Calculated properties

formula & space group & theory & lowest Γ-point phonon frequency excluding acoustic modes (imaginary reported as negative) [cm-1] \\
\hline
tetragonal indium arsenide InAs & No. 129 & rVV10 & 57.84 \\